Simulation summary

## triclinic NaSb5O8 [P-1]
HSE06 results
formation energy: -1.4 eV per atom

## monoclinic cesium iron oxide (Cs3FeO3) [P2_1/c]
HSE06 results
formation energy: -1.4 eV per atom

## tetragonal Pt-Cu compound PtCu [P4/mmm]
r2SCAN results
formation energy: -0.2 eV per atom

## triclinic strontium copper niobium oxide (Sr7Cu16NbO24) [P1]
r²SCAN+U results
formation energy: -1.6 eV per atom

## trigonal chromium rhenium oxide (CrRe2O8) [P-3m1]
r2SCAN results
formation energy: -1.8 eV per atom

## triclinic Sr8Cr7O28(SO4) [P1]
r2SCAN results
formation energy: -2.5 eV per atom

## tetragonal Ti-Rh compound TiRh4 [I4/m]
r2SCAN results
formation energy: -0.5 eV per atom

## gittinsite (CaZrSi2O7)
r2SCAN results
formation energy: -3.3 eV per atom

## Mn31VN32 [I4/mmm]
r2SCAN results
formation energy: -0.6 eV per atom

## orthorhombic yttrium molybdenum platinum phosphide (Y15MoPt16P16) [Fmm2], no spin
r2SCAN results
formation energy: -1.4 eV per atom

## Sc10Ga3Sb3 [Amm2]
r2SCAN results
formation energy: -0.8 eV per atom

## tetragonal Fe-Co-Al compound Fe2CoAl [P4/nmm]
r2SCAN results
formation energy: -0.3 eV per atom

## ZrTi3N4 [Pm-3m]
r²SCAN+rVV10 results
formation energy: -2.0 eV per atom

## SrLaGa3O7 [Cmm2]
r2SCAN results
formation energy: -2.7 eV per atom

## orthorhombic sodium platinum sulfide (Na2PtS2) [Cmc2_1]
HSE06+D3 results
formation energy: -1.0 eV per atom

## Pb3SnTe4 [P4/mmm]
HSEsol results
formation energy: -0.4 eV per atom